First-principles data

crystal	case	theory	remark	result
180° wall with an (010) wall plane in the polar o-phase (Pca2_1) of HfO₂	with the tetragonal pattern kept and the polar layers in register	LDA on r²SCAN+rVV10 geometries	not checked against measurements	wall energy 442.8 mJ/m²; barrier for the whole wall to move one step (with oxygen crossing the cation plane) 558.8 mJ/m²
180° wall with an (100) wall plane in the polar o-phase (Pca2_1) of Hf₀.₅Zr₀.₅O₂	with the tetragonal pattern reversed and the polar layers in register, cations ordered in planes that alternate along b	r2SCAN	not checked against measurements	wall energy 258.2 mJ/m²; barrier for the whole wall to move one step (with oxygen crossing the cation plane) 54.5 mJ/m²; change in polarization across the wall (with oxygen crossing the cation plane) 136.9 μC/cm²
(011) boundary between two Pca21 ZrO₂ domains whose polarizations differ by 90° and meet head to tail	a twin that exchanges b and c, by the operation (-a,c,b)	r²SCAN+rVV10	not checked against measurements	wall energy 542 mJ/m²; barrier for the whole wall to move one step (with oxygen staying in its cation tetrahedron) 99.7 mJ/m²; field that removes the barrier for the whole wall to move at 0 K (with oxygen staying in its cation tetrahedron) 6.9 MV/cm; change in polarization across the wall (with oxygen staying in its cation tetrahedron) 76.1 μC/cm²; expansion across the wall 7 pm
180° ferroelectric domain wall lying in the (213̄0) plane of wurtzite GaN	IDB* domain wall, kink-to-kink distance 2½ cells, elementary step carried by the kinks already present	r2SCAN	not checked against measurements	wall energy 366.6 mJ/m²; barrier for the whole wall to move one step 207.9 mJ/m²; change in polarization across the wall 267.2 μC/cm²